compound & space group & method & bulk modulus [GPa] \\
\hline
Pt-Ag-Au compound Pt4AgAu4 & I4/mmm, #139 & r²SCAN & 191 \\
strontium ruthenium oxide (SrRuO4) & I41/amd, #141 & r²SCAN & 65 \\